NaInO2 (R-3m, rhombohedral) by AFQMC => E_coh per atom 4.227 eV/atom
AlSiO3 (P-31m) by AFQMC => E_coh per atom 6.312 eV/atom
MgSe (I-4m2) by AFQMC => E_coh per atom 3.587 eV/atom; vs expt.: MgSe (phase not stated): cohesive energy 662 kJ/mol (heats of formation)
H5NF2 (Imm2) by AFQMC => E_coh per atom 3.438 eV/atom
Al3GaO4 (P1, triclinic) by AFQMC => E_coh per atom 5.531 eV/atom
wurtzite BeO by AFQMC => E_coh per atom 6.194 eV/atom; vs expt.: cohesive energy 1183.1 kJ/mol (298 K, enthalpy of atomisation at 298.15 K)
Li3MoO3F3 (R3) by AFQMC => E_coh per atom 4.874 eV/atom